Simulation summary

methyl-terminated amorphous SiO2 with residual OH (2.8 Si-CH3 and 1.4 OH per nm²), a model of SiOCH, (1-ethyl-1,4-cyclohexadiene)(ethylbenzene)ruthenium adsorbed on a full inhibitor layer of (dimethylamino)trimethylsilane (bound by SiMe3(NMe2) + H* → SiC3H9* + C2H7N; 0.7 per nm²), 1.45 nm² periodic slab, gas held at 10 Pa; transition-state theory on HSE06-D3(BJ)//r2SCAN+rVV10 (remark: not checked against measurements; crowded by its periodic images; one patch of a glass that a learned potential made; the slab may have a lower form; with estimated vibrations); lg θeq for molecular adsorption at 250 °C, with no reactions considered: -7.2
β-Si3N4(0001) with 6.0 OH and 6.0 NH per nm², tetraisopropoxohafnium adsorbed, 1.50 nm² cell, gas at 10 Pa; transition-state theory on rev-vdW-DF2//r2SCAN+rVV10 (remark: not checked against measurements; the slab has a lower form); lg θeq for molecular adsorption at 250 °C, with no reactions considered: -4.8
clean W(110), MoOF4 adsorbed on a full inhibitor layer of (dimethylamino)trimethylsilane (bound by SiMe3(NMe2) → SiC5H14N* + ½ H2; 2.0 per nm²), 1.48 nm² periodic slab, gas held at 10 Pa; transition-state theory on r2SCAN+rVV10 (remark: not checked against measurements; with estimated vibrations); lg θeq for molecular adsorption at 400 °C, with no reactions considered: -0.2